| crystal | case | method | remark | log10 of the reaction probability per collision from the gas (300 °C, if the layer doesn't block it) |
|---|---|---|---|---|
| HCOOH* → CHOH* + O* reaction on toluene-precovered (1.1 toluene/nm²) Mo(110) | cell cross-section 1.75 nm^2 | harmonic transition-state theory on optB88-vdW//rev-vdW-DF2 | the same calculation in rev-vdW-DF2 missed its lab check on clean surfaces' barriers; any barrier to entering the layer is left out | 0.0 |